Simulation summary

r2SCAN gives a Ti4RhAg(110) slab [P4/mmm] (8.5 Å thin film) a surface energy γ of 2.12 J m-2.